Computed values

r2SCAN+rVV10 + SOC predicts that substitutional vanadium at the Sn site in free-standing monolayer 1T-SnS2 (remark: such values missed their lab check) has a charge-state transition level (0/−1) referenced to the VBM of 1.09 eV, a charge-state transition level (0/−1) under the CBM of 0.86 eV, an absolute (0/-1) transition level (vacuum level = 0) of -6.02 eV, a charge-state transition level (−1/−2) referenced to the VBM of 2.61 eV, a charge-state transition level (−1/−2) under the CBM of -0.65 eV and an absolute (-1/-2) transition level (vacuum level = 0) of -4.50 eV.
DFT-r2SCAN predicts that an H atom (neighbours Ga at 1.62 Å (which has 3 O), Ga at 1.75 Å (4 O); nearest O at 2.53 and 2.58 Å) at an O vacancy with one H 3.6 Å away (charge 0; as H on metal; the missing O was bonded to 2 Ga and 1 Zn; the metals nearest to the vacant site are Ga at 1.6 Å, Ga at 1.8 Å, Zn at 2.1 Å, Ga at 3.2 Å and Ga at 3.3 Å) in amorphous Ga-Zn oxide (Ga:Zn = 2:1) (remark: a learned potential made the glass; this form is never the stable one in HSE06) has a local s spin magnetization inside the PAW sphere of 0.000 electrons.
DFT-r2SCAN predicts that a Ga atom (bonded to 5 O; 3.90 Å from the defect) at an O vacancy (charge 0; the missing O was bonded to 3 In; nearest metals In at 1.7 Å, In at 2.0 Å, In at 2.2 Å, In at 3.2 Å and In at 3.3 Å) in amorphous In-Ga-O with In:Ga = 2:1 (remark: not checked against measurements; a learned potential made the glass; with the core hole its sign may differ) has an initial-state chemical shift of the Ga 1s binding energy from its mean in the defect-free film of 0.13 eV and a Ga 1s binding energy shift in the initial-state approximation, relative to the same atom without the defect of 0.10 eV.
PBEsol + Landauer transport predicts that the (42-61) twin interface in WC-type TaN (remark: the same calculation in r2SCAN missed its lab check on pure metals' clean boundaries; sensitive to the cell, as the crystal has few channels) has a specific resistance of 60.7 fΩ m², an average reflection probability R of 73.2 % and a specific Landauer conductance (per unit area) of 0.01207 ×10¹⁵ S/m².
PBE0-D3(BJ)/SMD//B3LYP-D4 with no outer waters predicts that the aqueous conversion of [Sn(NH3)(OH)(H2O)2]⁺ (distorted seesaw, singlet) to [Sn(NH3)(OH)(H2O)3]⁺ (square pyramidal, singlet) (balanced by liquid water) (remark: not checked against measurements) has a standard Gibbs energy change at 25 °C of 16.9 kJ mol⁻¹.
DD-RSH-CAM predicts that a lead dopant on an aluminum site in B3 aluminum phosphide (remark: spin-orbit coupling matters here, and is left out; a lower state may be missing; this method missed its lab check) has a charge-state transition level (+1/0) referenced to the VBM of 2.11 eV and a charge-state transition level (+1/0) under the CBM of 0.38 eV.
DFT-HSE06 gives a rhodium dopant on a hafnium site in ordered Hf0.5Zr0.5O2 (space group Pc, No. 7) (net spin 1 μB at charge -4 and 0 μB at charge -5, in a metastable form at charge -5) (remark: it has rearranged away from the named sites; one charge is never the lowest (negative U)) a mass-weighted displacement ΔQ between charge states -4 and -5 of 3.61 amu^½ Å and a largest shift in atomic position between the relaxed -4 and -5 charge states of 0.25 Å.
rev-vdW-DF2 predicts that the reaction TaBr5* + H* → TaBr4* + HBr* on Al-terminated Al3Ta(110) precovered with 17.2 H per nm² (1.4 nm² cell) (remark: this method missed its lab check on clean surfaces' barriers; the surface itself rearranges; the layer rearranges into a higher form than its reference, and a lower one may exist; it may split as it lands; the barrier may be too high, as the path starts above the reactants' lowest state; close to its periodic image, so may depend on the cell's size; the search may have missed a lower arrangement of the layer; may include a further rebuilding of the surface; the path's real top is probably higher; only an estimate, as no saddle converged) has an activation energy E_a (reference: reactants adsorbed separately) of 3.46 eV.
rev-vdW-DF2//r2SCAN+rVV10 gives the reaction O-H* + AlEt3 → O-AlEt2* + C2H6 (first ligand exchange) on monoclinic ZrO2(-111) hydroxylated to 4.5 bridging OH/nm² (1.33 nm² cell) (remark: not checked against measurements) a ΔE_rxn (separated reactants → separated products) of -3.09 eV, a reaction energy from isolated reactants to adsorbed products (before desorption) of -3.30 eV and a ΔE for desorption of the volatile product of 0.20 eV.
DD-PBE0 on HSE06 geometries gives a sulfur dopant on a carbon site paired with a gallium dopant on a silicon site in 4H-silicon carbide (4H polytype, charge 0, spin 1/2, on the hexagonal site of C and the hexagonal site of Si, about C1 symmetry, nucleus: S with 3 Si at 2.16 to 2.19 Å and 1 Ga at 2.28 Å, part of the defect, 2.19 Å from the atom with the most spin) (remark: may not be the lowest state of this charge; the cell is far too small for this state; sensitive to the k-mesh; the isotropic part lacks core polarization) a ³³S Fermi contact hyperfine coupling of 60.9 MHz and a b(³³S) [A∥ = a + 2b] of 1.52 MHz.
DFT-r2SCAN predicts that vacancy-assisted zinc migration in titanium diboride (space group P6/mmm, No. 191) (on Ti's site, paired with a vacancy of Ti) (remark: not checked against measurements; an upper bound; activation energies built on it missed their lab check) has a migration barrier within the (001) plane of 5.08 eV, an upper bound on the 3D migration barrier of 8.77 eV and a highest saddle-point energy for solute jumps, relative to the most stable solute–vacancy pair of 0.52 eV.
DFT-r2SCAN gives an O atom (bonded to 2 Ga and 1 Zn at 1.81 to 2.08 Å) in amorphous Ga-Zn-O with Ga:Zn = 5:1 (defect-free, quenched sample 6) (remark: such values missed their lab check; a learned potential made the glass) a ¹⁷O quadrupolar coupling constant C_Q of 4.64 MHz and an EFG asymmetry parameter η of 0.39.
DFT-r2SCAN gives wurtzite CdSe (P63mc) with Br on 6.25% of the Se sites (1.1×10²¹ cm⁻³) (periodic array of neutral dopants, at the undoped r2SCAN+rVV10 lattice) (remark: not checked against measurements) an average relative change in lattice parameter for an unconstrained cell of 0.607 %, a relative change in lattice parameter c on relaxing the cell of 0.755 %, a lattice strain perpendicular to the c axis upon cell relaxation of 0.533 %, a fractional lattice constant change divided by dopant number density of 5.52 Å^3 and a calculated bandgap shift caused solely by the dopants' lattice strain of -0.048 eV.
RPBE on r2SCAN geometries gives a zinc dopant on a silicon site in ruthenium monosilicide (space group Pm-3m, No. 221) (rich limits set by the pure elements or spontaneous vacancies, ignoring other compounds) (remark: not checked against measurements; may not be converged with the cell's size) a heat of solution of bulk zinc at the Ru-rich limit of -0.14 eV and a heat of solution of bulk zinc at the Si-rich limit of 0.33 eV.
DFT-r2SCAN gives Si_Co at the CSL interface between B20-type CoSi(001) and bcc Ta(110) (one antisite atom per 1.15 nm², matched at 6:15 surface cells, rotated by 1°, Ta strained by 2.7% and -3.2%) (remark: not checked against measurements; an idealized interface, with no sites tried inside the Ta; r2SCAN probably overstates its magnetism; the host has moments that may be an artifact; the interface was relaxed in a higher electronic state; the conductor would break within itself first) a surface segregation energy E_seg^surf relative to the antisite in bulk CoSi, antisite on the CoSi fracture surface (negative if bound) of -2.14 eV.
DFT-r2SCAN predicts that Be on Al's site next to Mg on Al's site in wurtzite AlN (space group P63mc) (in its lowest form at each charge) (remark: not checked against measurements) has a relaxation volume in charge state -1 with the Fermi level at the valence band maximum of 0.7 Å^3, a ΔV_rel (q = -1, E_F = E_C) of -6.0 Å^3, a dΔE_f/dε for (001) in-plane biaxial strain (positive in tension), q = -1, ε_F = 0 at the VBM of -166 meV/%, a strain derivative of the defect formation energy for uniaxial stress along [100] (tensile strain positive), charge state -1, E_F at the VBM, minimum over defect orientations of -60 meV/% and an upper limit over orientations of the formation energy vs. tensile strain slope, uniaxial stress along [100], charge -1, Fermi energy at the valence band edge of -57 meV/%.
DFT-r2SCAN predicts that O on N's site next to O on N's site in h-BN (space group P63/mmc) (at the measured lattice, charge -1, C1 symmetry, atom: the defect's O with the shorter distance to its nearest B, with 2 B as neighbours) has an Einstein frequency along the stiffest axis (all other atoms fixed) of 959 cm^-1, a middle principal Einstein frequency of the atom with the rest of the lattice held fixed of 687 cm^-1 and a lowest principal Einstein frequency of the atom with the rest of the lattice held fixed of 322 cm^-1.
DFT-r2SCAN gives an As dangling bond (backed by two Ga and one As) with added OH near the interface of Al2O3 on As-terminated GaAs(001) (1.2 Å into the GaAs from interface 2, the lower As-terminated (001) face of GaAs against Al2O3) (remark: one site in one model; the site was built around H, so may be tight; a lower structure may be missing; the passivant doesn't stay bonded at the defect; the defect moves or rebonds away from this site; its depth differs with its charge; not checked against measurements) a passivation reaction energy (exothermic negative), exchanging atoms with O2 and H2 gas molecules, Fermi level at mid-gap of GaAs of -3.63 eV and a passivation energy ΔE_pass with H2O as precursor and 1/2 H2 as by-product (negative = exothermic), E_F at midgap of GaAs of -1.14 eV.
LAK ΔSCF on r2SCAN geometries predicts that an In atom (neighbours O at 2.04, 2.04, 2.05 and 2.12 Å; nearest metal In at 3.21 Å) in amorphous In2O3 (defect-free, quenched sample 7) (remark: not checked against measurements; a learned potential made the glass) has an In 3d core-level binding energy shift relative to the In average in the defect-free film of 0.32 eV.
transition-state theory on PBEsol with r2SCAN+rVV10's prefactor predicts that Zn_1 on bare monoclinic HfO2(-111) (remark: the same calculation in r2SCAN+rVV10 missed its lab check on barriers) has a hop frequency per pathway in the easiest direction at 25 °C of 8e+08 s⁻¹, a hop frequency per pathway in the easiest direction at 100 °C of 6.5e+09 s⁻¹, a hop frequency per pathway in the easiest direction at 250 °C of 7.1e+10 s⁻¹ and a hop frequency per pathway in the easiest direction at 400 °C of 2.7e+11 s⁻¹.
ωB97M-V//ωB97X-D3(BJ) predicts that the reaction of RuCl4 with SiH2Cl2 to form Ru(SiHCl2)Cl3 and HCl in the gas phase (remark: not checked against measurements; a ground state's spin is unsure; part of the path wasn't followed, so the barrier may be higher) has an activation enthalpy ΔH‡ at 298 K for the singlet pathway from isolated reactants of 83.1 kJ mol⁻¹.
DD-r2SCAN gives Rh on Ge's site in rutile GeO2 (space group P42/mnm) (in its lowest form at each charge) (remark: the supercell may bias an open shell's anisotropy; not checked against measurements) a dΔE_f/dε for (001) in-plane biaxial strain (positive in tension), q = +1, ε_F = 0 at the VBM of -36 meV/% and a strain sensitivity of the charged-state formation energy at the VBM, q = +1, uniaxial tensile stress along [100], signed per unit tensile strain of -10 meV/%.
PBEsol on r2SCAN geometries gives a ruthenium dopant on a silicon site in rhodium silicide (space group Pnma, No. 62) (remark: not checked against measurements) a heat of solution of ruthenium (references: bulk Ru and bulk Si) of 4.19 eV.
rev-vdW-DF2 gives the reaction Rh(acac)(cod)* → Rh(acac)* + cod* on Rh(211) precovered with 1.1 acac per nm² (1.78 nm² cell, acac: acetylacetonate, cod: 1,5-cyclooctadiene) (remark: the barrier may be far too high, as the path may not begin at the reactant's lowest pose; close to its periodic image, so may depend on the cell's size; DFT didn't follow the whole path) a Rh-C bond length in the transition state (breaking bond) of 3.54 Å, a magnitude of the TS imaginary frequency with the slab atoms held fixed of 51 cm^-1, a net Bader charge of the adsorbate at the transition state of -0.46 e and a ZPE correction to E_a,fwd of -0.03 eV.